## RbCrS2 (R3m, #160), +1% isotropic strain within the (10-10) plane
DFT-LDA results
mean atomic volume: 20 Å³/atom

## Y2NBr3 (C2/m, #12)
r2SCAN+D3(BJ)-ATM results
average electron effective mass: 1.23 m_0

## MgLu2IrO6 (R-3)
SevenNet-l3i5 (machine-learned potential) results
lowest zone-center optical phonon frequency (negative if imaginary): 100.7 cm-1

## La6Zn4AlGa (I4/mmm)
DFT (PBEsol) results
lowest zone-center optical phonon frequency (negative if imaginary): 28.75 cm-1